DFT results

compound  space group  theory  V_MLIP (MLIP-relaxed geometry, not DFT-relaxed) [A^3/atom]  ΔE_f with both energy and relaxation from an ML potential instead of DFT [eV atom⁻¹]  ML-potential decomposition energy (negative if stable, structure relaxed by the potential and not by DFT) [meV atom⁻¹]
Sr7Nb5O18  P-1  a learned potential, on a structure that the potential relaxed and DFT didn't  13.43  -3.128  44